DFT results

Mo$_2$WN$_3$ (C2/m), 33% unlike-species pairs, C2/m ordering by LAK (remark: doubtful: it includes the strain energy of another functional's geometry) => total energy minus that of the C2/m configuration in which 50% of pairs are unlike -0.410 meV atom⁻¹
Pt$_3$S$_2$Se$_4$ (Cm) by LDA (remark: doubtful: it includes the strain energy of another functional's geometry) => total energy minus that of the C2/m configuration in which 50% of pairs are unlike -0.912 meV atom⁻¹
ZnMg$_2$O$_3$ (C2/m), 44% unlike-species pairs, C2/m ordering by MACE-MPA-0 (machine-learned potential) => total energy minus that of the C2/m configuration in which 50% of pairs are unlike 3.042 meV atom⁻¹
Zr$_3$CN$_2$ (C2/m), 56% unlike-species pairs, C2/m ordering by LDA (remark: doubtful: it includes the strain energy of another functional's geometry) => total energy minus that of the C2/m configuration in which 50% of pairs are unlike -0.980 meV atom⁻¹
Zn$_2$MgO$_3$ (C2/m), 44% unlike-species pairs, C2/m ordering by PBE+D3(BJ) (remark: doubtful: it includes the strain energy of another functional's geometry) => total energy minus that of the C2/m configuration in which 50% of pairs are unlike 0.985 meV atom⁻¹